Simulation summary

| formula | system | functional | remark | result |
|---|---|---|---|---|
| NH$_{2}$/NH-terminated a-Si$_{3}$N$_{4}$, reconstructed, then dosed with HCl at 3.4 nm⁻² | recoil ejection of NH3 from the surface, kick along the outward normal to the group NH3 as a whole, which has 1 N-Si bond to the surface and whose N lies 2.00 Å below the highest atom, 1.16 nm² cell at 0 K, one trajectory after a recoil of 4.206 eV | r²SCAN molecular dynamics | may be off, as the trajectory didn't conserve energy well; a learned potential made the glass | largest displacement in the slab (as the NH3 comes clear) 1.32 Å |
| α-cristobalite SiO$_{2}$(101) with 4.9 nm⁻² of single (non-geminal) silanols and 4.9 nm⁻² of added HCl | recoil ejection of HCl from the surface, kick along the outward normal to the group HCl as a whole, which has no covalent bonds to the surface and whose H lies 0.34 Å below the highest atom, 1.63 nm² cell at 0 K, one trajectory after a recoil of 0.6858 eV | r²SCAN molecular dynamics | - | largest displacement in the slab (as the HCl comes clear) 0.87 Å |
| OH-terminated a-Al$_{2}$O$_{3}$, reconstructed, then dosed with HF at 5.4 nm⁻² | recoil ejection of H2O from the surface, kick along the outward normal to the group H2O as a whole, which has no covalent bonds to the surface and whose O lies 0.96 Å below the highest atom, 1.11 nm² cell at 0 K, one trajectory after a recoil of 1.136 eV | r²SCAN molecular dynamics | may be off, as the trajectory didn't conserve energy well; a learned potential made the glass | largest displacement in the slab (as the H2O comes clear) 0.80 Å |
| HBr-modified Ge(100) (0.8 HBr nm⁻² added to the bare p(2×2) buckled-dimer surface) | recoil ejection of GeBr from the surface, kick along the outward normal to the group GeBr as a whole, which has 3 Ge-Ge bonds to the surface and whose Ge lies 2.23 Å below the highest atom, 1.28 nm² cell at 0 K, one trajectory after a recoil of 7.327 eV | r²SCAN molecular dynamics | - | largest displacement in the slab (as the GeBr comes clear) 1.36 Å |
| rearranged form of bare monoclinic HfO2(001), then modified (added HCl: 0.9 per nm²) | recoil ejection of OH from the surface, kick along the outward normal to the group OH as a whole, which has 2 O-Hf bonds to the surface and whose O lies 0.94 Å below the highest atom, 1.06 nm² cell at 0 K, one trajectory after a recoil of 7.646 eV | r²SCAN molecular dynamics | - | largest displacement in the slab (as the OH comes clear) 0.54 Å |
| Cl-modified Cu(111) (6.1 Cl nm⁻² added to the bare surface) | recoil ejection of CuCl from the surface, kick along the outward normal to the group CuCl as a whole with ligands that it shared with its neighbours, which has 9 Cu-Cu and 2 Cl-Cu bonds to the surface and whose Cu lies 1.86 Å below the highest atom, 0.66 nm² cell at 0 K, one trajectory after a recoil of 6.766 eV | r²SCAN molecular dynamics | - | largest displacement in the slab (as the CuCl comes clear) 3.15 Å |